Calculations on an extra Cl atom in amorphous W2C (in one cell, at the most stable site, with nearby atoms W 2.38, W 2.44, W 2.47, W 2.82, W 3.04, W 3.04 Å away) with DFT-r2SCAN (remark: a most stable site has a host atom moved to another place, and a lower one may have been missed; a learned potential made the glass) yield a Cl vibrational frequency (frozen host, lowest of three modes) of 227 cm⁻¹, a Cl vibrational frequency (host atoms fixed, middle of three modes) of 254 cm⁻¹ and a vibrational frequency ν_max of Cl (highest of 3 modes, fixed host) of 352 cm⁻¹.